DFT results

reaction Rh(acac)(CO)2* → Rh(acac)(CO)* + CO* on Rh(111) precovered with 3.8 CO per nm², 1.57 nm² cell, acac: acetylacetonate | rev-vdW-DF2 | Rh-C distance in the transition state (breaking bond): 2.38 Å | magnitude of the transition state's imaginary frequency (rigid slab): 77 cm-1 | net Bader charge on the adsorbate in the transition state: -0.09 e | zero-point correction to the forward barrier: -0.02 eV